First-principles data

Within LAK on r2SCAN geometries, an In atom (bonded to 6 O; to 5 O without the defect; 3.58 Å from the defect) at interstitial H (charge -1; as a hydroxyl; nearest metals In at 2.4 Å, Zn at 2.5 Å, Zn at 2.5 Å, In at 2.6 Å and Zn at 3.4 Å) in amorphous In-Zn oxide (In:Zn = 1:2) (remark: such values missed their lab check, which had only other elements; a learned potential made the glass; it may ionize in a larger cell; metals trap two of the electrons, and in HSE06 such forms are almost never as stable as charge +1) is found to have a quadrupole coupling C_Q of ¹¹⁵In of -297 MHz.
An In atom (with a share of the trapped electrons; neighbours O at 2.10, 2.19, 2.23 and 2.28 Å; nearest metal Ga at 2.62 Å; 4.56 Å from the defect) at interstitial H (charge -1; as a hydroxyl; nearest metals Ga at 2.5 Å, Ga at 2.5 Å, Ga at 2.6 Å, Ga at 2.6 Å and Ga at 3.0 Å) in amorphous indium-gallium oxide (1:5 In:Ga) was studied in LAK on r2SCAN geometries (remark: such values missed their lab check, which had only other elements; a learned potential made the glass; metals trap two of the electrons, and in HSE06 such forms are almost never as stable as charge +1), where its quadrupole coupling C_Q of ¹¹⁵In equals 339 MHz and its field-gradient asymmetry η equals 0.36.
Within LAK on r2SCAN geometries, an In atom (bonded to 6 O; 2.32 Å from the defect) at interstitial H (charge +1; as a hydroxyl; nearest metals In at 2.3 Å, In at 2.6 Å, In at 2.7 Å, In at 2.7 Å and Ga at 3.0 Å) in amorphous In-Ga oxide (In:Ga = 2:1) (remark: such values missed their lab check, which had only other elements; a learned potential made the glass) is found to have a quadrupole coupling C_Q of ¹¹⁵In of -251 MHz.
An In atom (bonded to 6 O at 2.07 to 2.49 Å) in amorphous InGaZnO_x (In/Ga/Zn molar ratio 2/1/3) (quenched structure 6, no defects) was studied in r2SCAN with semicore states (remark: such values missed their lab check, which had only other elements; a learned potential made the glass), where its quadrupole coupling C_Q of ¹¹⁵In equals -225 MHz.
An In atom (bonded to 5 O and 1 H; to 5 O without the defect; 1.93 Å from the defect) at an O vacancy with one H 3.9 Å away (charge +1; as H on metal; the missing O was bonded to 1 In and 3 Zn; the metals nearest to the vacant site are Zn at 2.0 Å, Zn at 2.1 Å, Zn at 2.4 Å, In at 2.5 Å and In at 3.0 Å) in amorphous InGaZnO_x (In/Ga/Zn molar ratio 3/1/1) was studied in r²SCAN (remark: such values missed their lab check, which had only other elements; a learned potential made the glass), where its quadrupole coupling C_Q of ¹¹⁵In equals 262 MHz and its field-gradient asymmetry η equals 0.41.
Within LAK on r2SCAN geometries, an In atom (bonded to 6 O; 2.95 Å from the defect) at interstitial H (charge -1; as a hydroxyl; nearest metals Zn at 2.4 Å, Zn at 2.5 Å, In at 2.7 Å, In at 2.9 Å and In at 3.0 Å) in amorphous In-Ga-Zn oxide (In:Ga:Zn = 2:1:2) (remark: such values missed their lab check, which had only other elements; a learned potential made the glass; it may ionize in a larger cell; metals trap two of the electrons, and in HSE06 such forms are almost never as stable as charge +1; includes a lasting rearrangement of the glass) is found to have a quadrupole coupling C_Q of ¹¹⁵In of 224 MHz.
Within r²SCAN, an In atom (with a share of the trapped electrons; neighbours O at 2.15, 2.20, 2.21 and 2.29 Å; nearest metal In at 2.78 Å; 3.07 Å from the defect) at interstitial H (charge -1; as a hydroxyl; nearest metals In at 2.5 Å, In at 2.6 Å, In at 2.7 Å, In at 2.9 Å and In at 3.0 Å) in amorphous In2O3 (a-In2O3) (remark: such values missed their lab check, which had only other elements; a learned potential made the glass; it may ionize in a larger cell; metals trap two of the electrons, and in HSE06 such forms are almost never as stable as charge +1) is found to have a quadrupole coupling C_Q of ¹¹⁵In of -132 MHz and a field-gradient asymmetry η of 0.33.
Within r²SCAN, an In atom (bonded to 5 O; to 6 O without the defect; 3.38 Å from the defect) at an O vacancy holding one H (charge +1; as H on metal; the missing O was bonded to 4 In; nearest metals In at 2.0 Å, In at 2.5 Å, In at 2.6 Å, In at 3.4 Å and In at 4.2 Å) in amorphous InGaZnO_x (In/Ga/Zn molar ratio 10/1/1) (remark: such values missed their lab check, which had only other elements; a learned potential made the glass) is found to have a quadrupole coupling C_Q of ¹¹⁵In of 234 MHz and a field-gradient asymmetry η of 0.63.
Within HSE06 on r2SCAN geometries, an In atom (bonded to 6 O; 2.86 Å from the defect) at an O vacancy (charge 0; the missing O was bonded to 1 In and 2 Ga; nearest metals In at 1.6 Å, Ga at 1.8 Å, Ga at 2.1 Å, In at 2.9 Å and In at 3.6 Å) in amorphous InGaZnO_x (In/Ga/Zn molar ratio 2/3/1) (remark: such values missed their lab check, which had only other elements; a learned potential made the glass; the sign means little, as η is near 1) is found to have a quadrupole coupling C_Q of ¹¹⁵In of -61 MHz.
An In atom (bonded to 5 O and 1 H; to 6 O without the defect; 2.33 Å from the defect) at an O vacancy holding one H (charge +1; as H on metal; the missing O was bonded to 2 In and 2 Ga; nearest metals Ga at 1.9 Å, In at 2.3 Å, Ga at 2.4 Å, In at 2.5 Å and Ga at 3.4 Å) in amorphous In-Ga oxide (In:Ga = 3:1) was studied in HSE06 on r2SCAN geometries (remark: such values missed their lab check, which had only other elements; a learned potential made the glass; the structure isn't a minimum in HSE06; includes a lasting rearrangement of the glass), where its quadrupole coupling C_Q of ¹¹⁵In equals -316 MHz.
An In atom (bonded to 5 O; 3.45 Å from the defect) at an O vacancy (charge +2; the missing O was bonded to 1 In and 2 Ga; nearest metals In at 2.3 Å, Ga at 2.3 Å, Ga at 2.4 Å, In at 2.9 Å and In at 3.4 Å) in amorphous InGaZnO_x (In/Ga/Zn molar ratio 3/2/1) was studied in r²SCAN (remark: such values missed their lab check, which had only other elements; a learned potential made the glass; includes a lasting rearrangement of the glass), where its quadrupole coupling C_Q of ¹¹⁵In equals 220 MHz and its field-gradient asymmetry η equals 0.30.
Within LAK on r2SCAN geometries, an In atom (bonded to 5 O at 2.07 to 2.22 Å) in amorphous In-Zn oxide (In:Zn = 5:1) (defect-free, quenched sample 4) (remark: such values missed their lab check, which had only other elements; a learned potential made the glass; the sign means little, as η is near 1) is found to have a quadrupole coupling C_Q of ¹¹⁵In of 202 MHz.
An In atom (bonded to 6 O; 3.75 Å from the defect) at an O vacancy (charge +2; the missing O was bonded to 3 In; nearest metals In at 2.3 Å, In at 2.7 Å, In at 2.8 Å, Zn at 2.9 Å and Zn at 3.0 Å) in amorphous indium-zinc oxide (2:1 In:Zn) was studied in r²SCAN (remark: such values missed their lab check, which had only other elements; a learned potential made the glass; includes a lasting rearrangement of the glass), where its quadrupole coupling C_Q of ¹¹⁵In equals 155 MHz and its field-gradient asymmetry η equals 0.78.
An In atom (bonded to 6 O; 2.97 Å from the defect) (the higher in coupling of 2 such) at interstitial H (charge -1; as a hydroxyl; nearest metals Zn at 2.4 Å, In at 2.5 Å, Zn at 2.7 Å, In at 2.8 Å and In at 3.0 Å) in amorphous In-Ga-Zn oxide (In:Ga:Zn = 4:1:1) was studied in r²SCAN (remark: such values missed their lab check, which had only other elements; a learned potential made the glass; it may ionize in a larger cell; metals trap two of the electrons, and in HSE06 such forms are almost never as stable as charge +1), where its quadrupole coupling C_Q of ¹¹⁵In equals 189 MHz and its field-gradient asymmetry η equals 0.78.
An In atom (bonded to 6 O; to 5 O without the defect; 2.49 Å from the defect) at interstitial H (charge +1; as a hydroxyl; nearest metals Ga at 2.4 Å, In at 2.5 Å, In at 2.5 Å, Zn at 2.7 Å and Ga at 2.9 Å) in amorphous InGaZnO_x (In/Ga/Zn molar ratio 1/3/2) was studied in HSE06 on r2SCAN geometries (remark: such values missed their lab check, which had only other elements; a learned potential made the glass), where its quadrupole coupling C_Q of ¹¹⁵In equals -203 MHz.
Within LAK on r2SCAN geometries, an In atom (bonded to 5 O; 3.80 Å from the defect) at an O vacancy with one H 4.2 Å away (charge -1; as H on metal; the missing O was bonded to 1 In and 3 Zn; the metals nearest to the vacant site are Ga at 1.5 Å, In at 1.8 Å, Zn at 2.5 Å, Zn at 2.6 Å and Zn at 3.3 Å) in amorphous In-Ga-Zn oxide (In:Ga:Zn = 1:1:4) (remark: such values missed their lab check, which had only other elements; a learned potential made the glass; metals trap two of the electrons, and in HSE06 such forms are almost never as stable as charge +1) is found to have a quadrupole coupling C_Q of ¹¹⁵In of -50 MHz.
An In atom (bonded to 5 O; 3.47 Å from the defect) at an O vacancy with one H 2.0 Å away (charge -1; as H on metal; the missing O was bonded to 3 In; the metals nearest to the vacant site are In at 1.7 Å, In at 1.7 Å, In at 2.2 Å, Ga at 3.6 Å and Ga at 3.6 Å) in amorphous InGaZnO_x (In/Ga/Zn molar ratio 3/1/2) was studied in HSE06 on r2SCAN geometries (remark: such values missed their lab check, which had only other elements; a learned potential made the glass; metals trap two of the electrons, and in HSE06 such forms are almost never as stable as charge +1), where its quadrupole coupling C_Q of ¹¹⁵In equals 176 MHz.
An In atom (neighbours O at 2.06, 2.09, 2.14, 2.16 and 2.40 Å; nearest metal Zn at 3.26 Å; 3.02 Å from the defect) at interstitial H (charge +1; as a hydroxyl; nearest metals Zn at 2.6 Å, In at 2.7 Å, In at 3.0 Å, In at 3.0 Å and In at 3.0 Å) in amorphous InGaZnO_x (In/Ga/Zn molar ratio 2/1/1) was studied in HSE06 on r2SCAN geometries (remark: such values missed their lab check, which had only other elements; a learned potential made the glass; includes a lasting rearrangement of the glass), where its quadrupole coupling C_Q of ¹¹⁵In equals 179 MHz and its field-gradient asymmetry η equals 0.36.
Within r²SCAN, an In atom (bonded to 5 O; to 6 O without the defect; 3.14 Å from the defect) at interstitial H (charge -1; as H on metal; nearest metals Zn at 1.7 Å, Zn at 1.9 Å, In at 2.3 Å, Zn at 2.5 Å and Zn at 3.1 Å) in amorphous InGaZnO_x (In/Ga/Zn molar ratio 5/1/6) (remark: such values missed their lab check, which had only other elements; a learned potential made the glass; usually not the lowest form at this charge; includes a lasting rearrangement of the glass) is found to have a quadrupole coupling C_Q of ¹¹⁵In of 193 MHz and a field-gradient asymmetry η of 0.73.
Within LAK on r2SCAN geometries, an In atom (bonded to 6 O; 2.93 Å from the defect) at interstitial H (charge -1; as H on metal; nearest metals Zn at 1.6 Å, Zn at 1.6 Å, In at 2.9 Å, In at 2.9 Å and In at 3.2 Å) in amorphous indium-zinc oxide (1:1 In:Zn) (remark: such values missed their lab check, which had only other elements; a learned potential made the glass; usually not the lowest form at this charge; includes a lasting rearrangement of the glass; the sign means little, as η is near 1) is found to have a quadrupole coupling C_Q of ¹¹⁵In of 197 MHz.